Computed values

Crystal	System	Method	Remark	Result
regular Si-N bond near the interface of nitrided SiO2 on Si(001)	0.0 Å into the amorphous SiO2 from interface 2, total charge 0, reaction: Si-N + H2 → Si-H + H-N	RPBE	one path at one site in one model; not checked against measurements	EIS relative to neutral site + H2(g) 0.94 eV; ETS relative to neutral site + H2(g) 2.47 eV; EFS relative to neutral site + H2(g) 1.46 eV
an O vacancy near the interface of SiO2 on the polar faces of 4H-SiC (model 3)	5.6 Å into the amorphous SiO2 from interface 1, the Si face, (0001), of 4H-SiC against SiO2, total charge 0, reaction: Si-Si + H2 → Si-H + H-Si	RPBE	one path at one site in one model; may include a change elsewhere in the stack; not checked against measurements	EIS relative to neutral site + H2(g) 0.16 eV; ETS relative to neutral site + H2(g) 2.34 eV; EFS relative to neutral site + H2(g) -0.71 eV
near-interfacial V_O in an amorphous HfO2/SiO2 bilayer, both layers amorphous	0.6 Å into the amorphous HfO2 from interface 2, total charge 0, reaction: the O vacancy + H2 → 2 H on its cations	r²SCAN+rVV10	one path at one site in one model; not checked against measurements	EIS relative to neutral site + H2(g) 0.79 eV; ETS relative to neutral site + H2(g) 1.15 eV; EFS relative to neutral site + H2(g) -0.88 eV
V_O near the SiO2/relaxed Si0.25Ge0.75(001) interface	0.1 Å into the Si0.25Ge0.75 from interface 1, total charge 0, reaction: Si-Si + H2 → Si-H + H-Si	DFT (r2SCAN)	one path at one site in one model; may include a change elsewhere in the stack; the reactants have a lower arrangement; not checked against measurements	EIS relative to neutral site + H2(g) 0.14 eV